Simulation summary

crystal  symmetry  functional  valence-band spin splitting Δ_v [meV]  α (VB spin splitting) [eV Å]  conduction-band spin splitting [meV]  conduction-band spin-splitting coefficient α [eV Å]
PbSrRb₂F₆  Fm3̄m  r2SCAN with spin–orbit coupling  0.00  0.00  0.00  0.00